Simulation summary

When orthorhombic Sr2PbTe3 in Immm, orthorhombic is calculated with r2SCAN+rVV10, the shortest Pb–Te bond length is 3.29 Å and the shortest Sr–Te bond length is 3.30 Å.